DFT results

Zn2SnO4 (P4122), with 12.5% of Sn replaced by Mo (1.5 × 10^21 cm^-3), regularly spaced neutral dopants, constrained to the pristine r2SCAN cell, no SO coupling
functional: LAK on r²SCAN geometries
remark: not checked against measurements
mean energy of the minority-spin Mo d level in the conduction band (above the valence band edge): 4.20 eV
bottom of the minority-spin Mo d level in the conduction band (above the valence band edge): 3.68 eV
top of the minority-spin Mo d level in the conduction band (above the valence band edge): 4.85 eV
filling of the minority-spin Mo d level in the conduction band: 0.0 %
share on Mo of the minority-spin Mo d level in the conduction band: 69 %